Calculated properties

According to TASK, hexagonal Gd2O3 in P-3m1 ((10-10)-plane biaxial strain: -3.6%) has a largest on-site spin moment of 6.744 μ_B.
At the HISS level, rhombohedral NiSnO3 in R-3 shows a largest on-site spin moment of 1.781 μ_B.
According to LDA+U, tetragonal Cs2CoClF5 in I4mm has a largest on-site spin moment of 3.399 μ_B.
According to WC, orthorhombic CaMn2NAs in Cmcm has a largest on-site spin moment of 2.284 μ_B.